DFT results

formula	space group	case	method	D(E) averaged from about 0.2 eV below to about 0.2 eV above E$_F$ [states/eV per atom]
LaRuGe	P4/nmm	(100) surface plane, film thickness 4.3 Å	DFT-r2SCAN	0.970